- Ag9Cu3O16V4 (P1), (12-1) slab: r2SCAN surface formation energy 0.44 J/m^2
- CZr3 (R-3m): r2SCAN ρ 6.28 g cm⁻³, E_hull (compound itself excluded from the hull) 82 meV per atom, cohesive energy 6.64 eV atom⁻¹, density of states at the Fermi level 0.86 per eV per atom
- F2Mn (I41/amd): r²SCAN+U E_form -2.92 eV atom⁻¹; vs expt.: F2Mn (P42/mnm): formation enthalpy = -190 kcal/mol (298 K)
- CaNiO6TaY (P21): r²SCAN+U E_form -3.13 eV atom⁻¹
- BaS2Th (R-3m): r2SCAN volume per atom 27.1 Å3/atom
- BiMoO7V (P21), (001) slab: r²SCAN+rVV10 ionization potential (semilocal DFT) 8.61 eV, CBM depth below vacuum (semi-local functional) 7.03 eV
- B2CoFe4Si (I4/mcm): r2SCAN bulk modulus 209 GPa
- AgHgO4V (Fdd2), (001) slab: r2SCAN (remark: may be polar) surface formation energy 0.34 J/m^2
- BiO19Ta7 (P-6c2): r2SCAN net spin moment 0.00 μB/atom
- MgO3Sn (Ibca), no spin: HSE06 volume per atom 11.4 Å3/atom
- AgAlP2S6 (P-31c), (0001) surface: r²SCAN+rVV10 surface formation energy 0.14 J/m^2
- GeSi3C4 (Pmn21), (010) surface, against: water: band alignment (HSE06, as a correction to r²SCAN+rVV10) band-edge margin for hydrogen production at pH 7 with the HSE06 hybrid functional 1.27 eV, depth of the valence band edge below the water oxidation level at pH 7 with the HSE06 hybrid functional 0.69 eV, minimum HSE06 band-edge margin of the lowest-energy surface for straddling the water redox potentials at neutral pH 0.69 eV